First-principles data

gallium phosphide GaP, Si-Si pair (Si_Ga–Si_Ga), in its lowest form at each charge by DD-r2SCAN (remark: not checked against measurements) -> lowest principal value of the elastic dipole tensor for q = +1, EF = E_VBM (positive = expansive) -8.1 eV, P2 (principal elastic dipole components ordered P1 ≤ P2 ≤ P3, positive = expansive), q = +1, EF = E_VBM -7.4 eV, P_max(q = +1, EF = E_VBM), largest eigenvalue of the elastic dipole tensor (positive = expansion) 5.8 eV
Mo at the Σ3(112)[11̄0] symmetric tilt GB in fcc Rh, substituting for Rh, 5.65 solute atoms per nm² by r²SCAN (remark: the solute's site lies off the boundary plane) -> d_min(Mo-Rh) 2.61 angstrom, minimum Mo-Mo distance 2.69 angstrom, Mo solute Bader net charge 0.92 e, solute-induced expansion normal to the boundary (relative to the clean boundary) 0.04 angstrom
Cu substituting for Co at the Σ9 (221)[11̄0] symmetric tilt grain boundary of fluorite CoSi₂, 0.79 solute atoms per nm² by r²SCAN (remark: not checked against measurements) -> minimum E_seg with respect to an equivalent bulk CoSi₂ site (negative if bound) -0.05 eV
gaseous TaCl4(OtBu), name: (tert-butoxo)tetrachlorotantalum by G0W0@ωB97X-D3(BJ)//ωB97X-D3(BJ) (remark: not checked against measurements) -> binding energy of occupied level 13, counted from the highest, with levels of like energy grouped 13.9 eV, binding energy of occupied level 14, counted from the highest, with levels of like energy grouped 14.3 eV, binding energy of occupied level 15, counted from the highest, with levels of like energy grouped 14.4 eV, binding energy of occupied level 16, counted from the highest, with levels of like energy grouped 15.0 eV, binding energy of occupied level 17, counted from the highest, with levels of like energy grouped 16.4 eV, binding energy of occupied level 18, counted from the highest, with levels of like energy grouped 17.2 eV
initially bare Au(111), after adsorbing 20.6 O per nm², reaction O(g) → O(surface), 0.87 nm² cell by rev-vdW-DF2//r2SCAN+rVV10 (remark: r2SCAN+rVV10 missed its lab check; a rebuilt layer, which a real surface needn't reach) -> cumulative average reaction energy up to this coverage, starting from zero -3.25 eV
amorphous In-Ga mixed oxide with a molar In-to-Ga ratio of 1:2, O atom (bonded to 2 In and 2 Ga at 1.90 to 2.38 Å), defect-free, quenched sample 6 by r²SCAN (remark: such values missed their lab check; a learned potential made the glass) -> C_Q(¹⁷O) -2.30 MHz, asymmetry ηQ of the quadrupole coupling tensor 0.17
Al (Fm3̄m), randomly placed Ru atoms on Al sites, 5.8 per 100 lattice sites by r2SCAN on PBEsol geometries -> electronic density of states at the Fermi energy, N(EF) 0.36 states/(eV atom)
hafnium oxide HfO₂ (Pca2₁), Ta-Y pair (Ta_Hf–Y_Hf), charge -1, spin 1/2, about C1 symmetry, nucleus: O with 1 Ta at 2.05 Å and 2 Hf at 2.12 to 2.15 Å, 2.05 Å from the atom with the most spin by r2SCAN on HSE06 geometries (remark: the electron may be partly the host's own) -> electric quadrupole interaction constant eQV_zz/h of O-17 2.51 MHz, N↑ − N↓ in the atom's Voronoi cell 0.043 electrons
wurtzite GaN (P63mc), Fe on Ga's site next to Sn on Ga's site, charge 0, spin 2, about Cs symmetry, nucleus: Ga with 4 N at 1.92 to 1.96 Å, 3.08 Å from the atom with the most spin, mean of 2 alike by HSE06 -> CQ(⁶⁹Ga) -7.54 MHz, asymmetry of the EFG tensor 0.16, N↑ − N↓ in the atom's Voronoi cell 0.006 electrons, Ns↑ − Ns↓ in the atom's PAW sphere 0.002 electrons, p-projected spin magnetization within the atom's PAW sphere 0.002 electrons, d-projected spin magnetization within the atom's PAW sphere 0.002 electrons
H-covered Co(0001) at a coverage of 14.3 H atoms/nm², starting from the clean surface, reaction 1/2 H2(g) → H(surface), 0.63 nm² cell by RPBE//r2SCAN+rVV10 (remark: r2SCAN+rVV10 missed its lab check) -> cumulative average reaction energy up to this coverage, starting from zero -0.33 eV, average reaction energy from 9.5 per nm² to this coverage -0.19 eV
O vacancy binding two H atoms in amorphous In-Zn-O (In:Zn = 1:5), mean over sites by HISS + transition-state theory with r2SCAN prefactors (remark: a learned potential made the glass; not checked against measurements; in r2SCAN it would probably ionise first at some sites; a larger cell would probably lower r2SCAN's barrier at most sites) -> log10 of the per-second rate, lowest barrier, for 2 M–H → H₂ at charge 0 and 100 °C -8.5, log10 of the per-second rate, lowest barrier, for 2 M–H → H₂ at charge 0 and 250 °C -2.2, log10 of the per-second rate, lowest barrier, for 2 M–H → H₂ at charge 0 and 400 °C 1.3
O vacancy with 2 N in place of 2 O beside it near the interface of orthorhombic Hf0.5Zr0.5O2(100) on amorphous SiO2, 0.7 Å into the orthorhombic Hf0.5Zr0.5O2 from interface 1 by HSE06 (remark: one site in one model; a metastable level; involves a charge at which two N have bonded as N2 or its anion; includes a wider rearrangement of the stack; its depth differs with its charge; this method missed its lab check) -> thermodynamic transition level (+6/+5) with respect to the valence band maximum of orthorhombic Hf₀.₅Zr₀.₅O₂ 1.79 eV
Si₂H₆* → 2 SiH₃* on Si-terminated NiSi₂(111) with 5.2 CH₂CHCH₂/nm² preadsorbed, 1.15 nm² cell by r2SCAN+rVV10//rev-vdW-DF2 (remark: the same calculation in rev-vdW-DF2 missed its lab check on clean surfaces' barriers; the layer has a lower arrangement that the search missed; the surface itself rearranges; counts from the reactant's rearranged layer; the search may have missed a lower arrangement of the layer; no saddle, and the path may rise further) -> highest energy on the proposed pathway, relative to the vapour-phase reactant 2.52 eV
clean (110) surface of molybdenum, band of the symmetric C-H stretch of CH2 bonded to C and Ru (mixed with the antisymmetric C-H stretch of CH3 bonded to C; 2 modes per cell) at the reacting site after the step Ru(dmbd)(CO)3 → Ru(dmbd)(CO)2* + CO* (dmbd = 2,3-dimethylbutadiene), 1.1 nm² cell by rev-vdW-DF2 (remark: not checked against measurements; the product may have lower forms) -> IIR per cell (E ⊥ surface) 3.3 km/mol
α-cristobalite SiO2(101) with 4.9 single silanols per nm², band of the O-H stretch of OH bonded to Hf (the 3rd highest in wavenumber of 3 such; one mode per cell) at the reacting site before the step Hf-O-H* + ZnEt2 → Hf-O-ZnEt* + C2H6 (earlier: HfCl4 binds at O-H and loses Cl as HCl, then H2O replaces the grafted group's Cl with OH, releasing HCl (three times)), 1.6 nm² cell by r2SCAN+rVV10 (remark: not checked against measurements) -> IIR per cell (E ⊥ surface) 19 km/mol
CH₃CH₂CH₂CH₂* on Al/Ru-terminated RuAl(110) by rev-vdW-DF2 -> net atoms-in-molecules (AIM) charge of the adsorbate -0.36 e, work function change upon adsorption at one adsorbate per 1.01 nm² -0.76 eV, highest harmonic wavenumber of the adsorbate 3015 cm^-1
polar orthorhombic (Pca21) ZrO2 with Tm on 6.25% of the cation sites and compensating vacancies on 1.56% of the O sites, stress-free, one quasi-random Zr30Tm2O63 cell by HSE06 (remark: not checked against measurements) -> a-axis lattice parameter 5.276 angstrom, b lattice parameter 5.071 angstrom, c-axis lattice constant 5.109 angstrom
InGaZnO₄ (amorphous, quench rate = 270 K/ps), In atom (neighbours O at 2.09, 2.16, 2.21, 2.24 and 2.25 Å; H at 1.97 Å; nearest metal In at 3.19 Å; 1.97 Å from the defect) at an O vacancy with one H 3.7 Å away (charge 0; as H on metal; the missing O was bonded to 2 In and 1 Ga; the metals nearest to the vacant site are In at 2.0 Å, Zn at 2.2 Å, Zn at 2.6 Å, Zn at 2.7 Å and Ga at 2.9 Å) by HSE06 on r2SCAN geometries (remark: a learned potential made the glass; it may ionize in a larger cell) -> Ns↑ − Ns↓ in the atom's PAW sphere 0.001 electrons, p-projected spin density integrated over the atomic PAW sphere 0.003 electrons, local d spin magnetization in the PAW sphere 0.002 electrons
alpha-Al2O3 (R-3c), interstitial Cu, charge +2, 1 unpaired electron by r²SCAN -> Cu–Al distance to the 2 nearest Al neighbors 2.24 angstrom, radial force constant kr between Cu and each of its 2 nearest Al neighbours 9.5 eV/Å²
bond-cleaving attack of HF, accompanied by H₃PO₄, on the Si–N bond of the Si3N4 cluster model Si(NHSiH₃)₂(NH₂)-NHSiH₃ in water, 3 further explicit waters, etchant at 1 mol/L, its parts already together, associative path by LC-ωPBE-D3(BJ)/SMD//B3LYP-D4 (remark: this method missed its lab check; ωB97M-V's Si-N barriers are far below those from measured etch rates) -> largest free energy barrier at 25 °C measured from the reactants or any preceding minimum 36.4 kJ mol⁻¹, lg(k/s⁻¹) per bond from Eyring theory at 25 °C and c(preassociated etchant) = 1 mol/L 6.4
aluminum nitride AlN, Hf-Ti pair (Hf_Al–Ti_Al), in its lowest form at each charge by r²SCAN (remark: not checked against measurements) -> lowest eigenvalue of the elastic dipole tensor in charge state 0 (positive for lattice expansion) 13.8 eV, P2 (q = 0), elastic dipole tensor eigenvalue with P1 ≤ P2 ≤ P3 (positive for expansion) 16.4 eV, highest principal component of the elastic dipole tensor, P_max (charge state 0, positive for expansion of the host) 24.4 eV
cobalt silicide CoSi (P2₁3), randomly placed Si vacancies, 6.2 per 100 lattice sites, or 12% of the Si sites, begun with parallel moments by PBEsol (remark: not fully relaxed) -> ρ 6.74 g/cm^3, (V − V_perfect)/V_perfect at equal number of lattice sites (uncertainty ≥ 0.5 pp) -2.4 %
a shorted capacitor of polar (Pca21) HfO2 (001) between Mo(110) electrodes, 8 cation planes thick, bcc Mo strained to fit the film, abrupt single-domain model, polarization counted from cubic fluorite, with 1/2 O removed for each outermost cation at its top interface by PBEsol on r2SCAN+rVV10 geometries (remark: not checked against measurements) -> average electron barrier of the two contacts, poled up minus poled down -0.64 eV, energy of the up-polarized state relative to the down-polarized state 0.24 J/m²
O–P bond scission of PO* to O* + P* over Pt(111) by rev-vdW-DF2 (remark: this method missed its lab check) -> activation energy from the adsorbed reactant 2.15 eV
amorphous oxide with a metal composition of In:Ga:Zn = 2:1:3, O atom (bonded to 3 In and 1 Zn; 2.82 Å from the defect) at interstitial H (charge -1; as H on metal; nearest metals In at 1.8 Å, Zn at 2.4 Å, Zn at 2.5 Å, In at 2.8 Å and Zn at 3.0 Å) by LAK on r2SCAN geometries (remark: such values missed their lab check; a learned potential made the glass; usually not the lowest form at this charge) -> C_Q(¹⁷O) 1.95 MHz
association complex formed by WH₃Cl₃ and BH₃ in the gas phase before they exchange ligands to yield WH₄Cl₂ and BH₂Cl, singlet by PW6B95-D3(BJ)//ωB97X-D3(BJ) (remark: not checked against measurements) -> H − H(separated reactants) at 298 K -87.3 kJ mol⁻¹
Aurivillius-phase SrBi₂Ta₂O₉ (Cmc2₁), substitutional Sc impurity at the Ta site, with the pure elements as reservoirs by r2SCAN with HSE06 band edges (remark: not checked against measurements) -> E_form (EF at midgap) 1.49 eV, preferred defect charge q with the electron chemical potential at mid-gap -2 e
amorphous Ga-Zn mixed oxide with a molar Ga-to-Zn ratio of 1:5, Ga atom (bonded to 4 O at 1.79 to 1.90 Å), defect-free, quenched sample 4 by r²SCAN (remark: such values missed their lab check; a learned potential made the glass) -> C_Q(⁷¹Ga) -19.6 MHz, asymmetry ηQ of the quadrupole coupling tensor 0.19
single Ge atom adsorbed on clean MgO(100) by HSE06+D3(BJ)//r2SCAN+rVV10 (remark: not checked against measurements; D3's coefficients switch near this geometry) -> atomic adsorption energy with respect to the isolated atom (negative means binding) -1.802 eV
OCFO* dissociation to CFO* + O* at the (100) surface of iridium by RPBE//rev-vdW-DF2 -> activation energy from the adsorbed reactant 0.96 eV
gas-phase dissociative ionization e⁻ + TeH(hmds) → Te(hmds)⁺ + H + 2 e⁻, hmds: bis(trimethylsilyl)amido by PBE0-D3(BJ)//ωB97X-D3(BJ) (remark: not checked against measurements) -> minimum energy thermochemically required for the reaction at 0 K 9.60 eV
amorphous Ga-Zn mixed oxide with a molar Ga-to-Zn ratio of 2:1, O atom (neighbours Ga at 1.89 Å (which has 5 O), Ga at 1.90 Å (4 O), Zn at 2.02 Å (4 O), Zn at 2.09 Å (4 O); 3.89 Å from the defect) at an O vacancy (charge +2; the missing O was bonded to 2 Ga and 2 Zn; nearest metals Ga at 2.1 Å, Ga at 2.3 Å, Zn at 2.4 Å, Zn at 2.7 Å and Ga at 3.6 Å) by r²SCAN (remark: not checked against measurements; a learned potential made the glass; without the cell's charged background, about 0.2 eV higher per unit of positive charge; with the core hole its sign may differ) -> O 1s BE shift (initial state only) vs. mean O BE of the defect-free film 0.15 eV, defect-induced initial-state shift in the O 1s binding energy of the same atom 1.26 eV